r2SCAN+rVV10 predicts that YRuVO₆ (Pc) has a net magnetization of 0.00 μ_B/atom.
r2SCAN+rVV10 gives In₂SiSe₅ (P2₁/c) a density ρ of 4.84 g/cc, an energy above the convex hull of competing phases of 17 meV per atom and a cohesive energy Ec of 3.55 eV per atom.
DFT-r2SCAN gives Mo₄Fe₃Si₅ (Amm2) an incompressibility of 237 GPa.
DFT-r2SCAN predicts that CrAu₇Bi (C2/m) has a cell volume per atom of 19.4 Å³/atom.
diffusion Monte Carlo on cohesion (with LDA's fixed nodes) predicts that MgZrN2 (R-3m) has a diffusion Monte Carlo cohesive energy of 5.89 eV per atom.
derived from r2SCAN and from the RPA on the volume (on r2SCAN's orbitals) gives LiAlCl₄ (I4̄) a RPA-induced shrinkage of 4.5 %.
r2SCAN+U predicts that FeAlBO₄ (Pnma) has a calculated E_gap of 3.40 eV.
DFT-r2SCAN predicts that Zr₂Os₃Zn (P6₃/mmc) has an elastic shear modulus of 65 GPa and a modulus of elasticity in tension of 179 GPa.
DFT-r2SCAN predicts that Nb₃MnC (Cmcm) has an incompressibility of 162 GPa.
DFT-r2SCAN gives Sr₃LaScN₄ (P1̄) an enthalpy of formation of -1.17 eV per atom.
DFT-r2SCAN gives GdInO2 (P-1) an enthalpy of formation of -2.65 eV per atom.
DFT-r2SCAN predicts that RuOs₂Ir (Amm2) has a cell volume per atom of 13.9 Å³/atom.
r2SCAN+rVV10 gives a (1 1 1̄)-oriented KFeSe₂ surface (C2/c) (remark: may be polar) a surface formation energy of 0.43 J/m².
r2SCAN+rVV10 gives Fe₂Ga₂Te₅ (P4) a density ρ of 5.56 g/cc, an energy above the convex hull of competing phases of 78 meV per atom and a cohesive energy Ec of 3.34 eV per atom.
r2SCAN+rVV10 gives Cd₂AsSe₄F (P3̄m1) a net magnetization of 0.00 μ_B/atom.
DFT-r2SCAN gives Mn6N (C2/m) a net magnetization of 0.00 μ_B/atom.
DFT-r2SCAN predicts that Ti₄Mn₂O (Fd3̄m) has a net magnetization of 0.34 μ_B/atom.
Experiment gives BiCuSe2 (phase not stated) a formation enthalpy of -105.9 kJ/mol (298 K, EMF). r2SCAN+rVV10 gives BiCuSe2 (P3m1) an enthalpy of formation of -0.30 eV per atom.
DFT-r2SCAN gives Nb₅VS₈ (Pbam) an incompressibility of 109 GPa.
DFT-r2SCAN gives CoNiSi (Pnma) an elastic shear modulus of 94 GPa and a modulus of elasticity in tension of 246 GPa.
DFT-r2SCAN predicts that Ca4C3 (Pc) has a density ρ of 2.09 g/cc, a cohesive energy Ec of 4.64 eV per atom and a total density of states (TDOS) at EF of 0.36 per eV per atom.
DFT-r2SCAN predicts that a (0 0 1)-oriented FePd surface (I4₁/amd) has an E_vac − EF of 4.46 eV.
DFT-r2SCAN gives Cr₃As₇ (Im3̄m) a density ρ of 7.17 g/cc, an energy above the convex hull of competing phases of 274 meV per atom and a cohesive energy Ec of 3.03 eV per atom.
DFT-r2SCAN gives Cr₅HfNb₆Se₁₈ (P3̄1m) a density ρ of 6.50 g/cc, an energy above the convex hull of competing phases of 25 meV per atom, a cohesive energy Ec of 4.60 eV per atom and a total density of states (TDOS) at EF of 0.17 per eV per atom.
r2SCAN+rVV10 predicts that a (1 1 0)-oriented CuIn₅S₈ thiospinel surface has a surface formation energy of 0.62 J/m².
r2SCAN+U gives MnSi2B2O8 (P-31c) an enthalpy of formation of -2.78 eV per atom.
r2SCAN+U predicts that TaMoO₅ (C2/c) has a cell volume per atom of 12.1 Å³/atom.
DFT-r2SCAN gives Ca3Zn2O5 (Pmn21) a density ρ of 4.23 g/cc, an energy above the convex hull of competing phases of 26 meV per atom and a cohesive energy Ec of 4.90 eV per atom.
DFT-r2SCAN predicts that K₄FeTe₃ (Pnma) has an enthalpy of formation of -0.96 eV per atom.
r2SCAN+rVV10 gives Sc₂(SeO₃)₃ (R3m) a density ρ of 3.62 g/cc, an energy above the convex hull of competing phases of 121 meV per atom and a cohesive energy Ec of 4.87 eV per atom.
DFT-r2SCAN gives Ti₂CuZn₃ (P6₃/mmc) an incompressibility of 126 GPa.
DFT-r2SCAN gives Er2LuC2 (I41/amd) a cell volume per atom of 19.4 Å³/atom.